The (110) surface of Fe2TiSi [Fm-3m] (ending in Fe2TiSi over Fe2TiSi) was studied in DFT (r2SCAN), where its workfunction equals 4.4 eV. The C$_{\mathrm{O}}$–In$_{\mathrm{Hf}}$ center in monoclinic HfO$_2$ [P2$_1$/c] was studied in hybrid DFT (HSE06) (remark: the host may rearrange around C_O–In_Hf(+5)), where its total magnetization for charge state q = +5 equals 0 μB. Within DFT (r2SCAN), the (012) surface of BaC2O4 [P-1] (ending in 2 O over O) is found to have a surface formation energy of 0.3 J/m2. Within r2SCAN+rVV10, Th(C$_2$O$_4$)$_2$·2H$_2$O [C2/c] is found to have an exfoliation energy of 30.1 meV Å⁻², an E$_{exf}$ per atom of 66 meV/atom, an exfoliation energy of the unrelaxed monolayer of 42.6 meV Å⁻² and a monolayer ionization energy of 6.79 eV. Within r2SCAN+U+rVV10, MoSCl$_3$ [C2/c] is found to have a ΔE$_f$ of -0.9 eV/atom. The (100) face of Mn$_3$CoB$_4$ (manganese cobalt boride) [Pm] (CoB-terminated, with MnB beneath) was studied in DFT (r2SCAN), where its workfunction equals 4.9 eV. As interstitial migration in ZnTe (zinc telluride) (singly negative) was studied in RPA+ on HSE06's orbitals (remark: this method missed its lab check), where its barrier to long-range migration in 3D equals 0.40 eV. Within hybrid DFT (HSE06), a Mo$_2$LiSbO$_8$(20-1) slab [C2/c] (O-terminated, with a half layer of Sb and 2 O beneath, from the bulk band edges) is found to have an EA of 4.8 eV. Within DFT (r2SCAN), the (100) face of Ca$_2$Ru$_3$O$_8$ (calcium ruthenium oxide) [C2/m] (Ca-terminated, with 2 O beneath) is found to have a mean in-plane tensile surface stress of 0.9 N/m. A random alloy of Ge0.867Ru0.133Te [R3m] was studied in r2SCAN+rVV10, where its cell volume per atom equals 26 A^3/atom. Within r2SCAN with HSE06 band edges, a V$_{\mathrm{Ag}}$ center in AgGeSbO$_5$ [C2/c] (remark: further charges may be stable) is found to have a (0/-) thermodynamic transition level above the valence band edge of 1.04 eV and a (0/-) thermodynamic transition level below the conduction band edge of 1.06 eV. Within RPA+ on r2SCAN's orbitals, Zr interstitial migration in β-Ga$_2$O$_3$ (net charge +4) (remark: In r2SCAN a form with the displaced host atom further from the guest, or the host further rearranged, lies up to 0.2 eV below the lowest compact form; this method missed its lab check) is found to have a ΔE$_m$ ([0 1 0] direction) of 1.42 eV.